Calculated properties

According to r²SCAN+rVV10, the reaction N-H* + SiH(NMe2)3 → N-SiH(NMe2)2* + HNMe2 (first ligand exchange) on NH2-terminated α-cristobalite SiO2(101) (4.9 groups per nm²) (1.63 nm² cell) (remark: the surface is metastable, as it has a lower form) has a zero-point correction to the activation barrier (from the adsorbed state) of -0.05 eV, a zero-point correction to the transition-state energy (relative to the separated reactants) of -0.05 eV, a zero-point correction to the adsorption energy before reaction of 0.00 eV and a zero-point correction to the reaction energy (from the separated reactants to the separated products) of -0.02 eV.